- bare anatase TiO<sub>2</sub>(001) surface, etch step *TiF3 + HF(g) → *TiF3-F + H (on 1 OH) (HF splitting its H-F bond; once the site has reacted with 3 HF), 1.28 nm² surface cell: r2SCAN+rVV10 (remark: the surface is metastable, as it has a lower form) QTAIM charge of the reacting O atom in the transition state -1.18 e, QTAIM charge of the reacting Ti atom in the transition state 2.46 e, QTAIM charge of the reacting F atom in the transition state -0.78 e, QTAIM charge of the reacting H atom in the transition state 0.73 e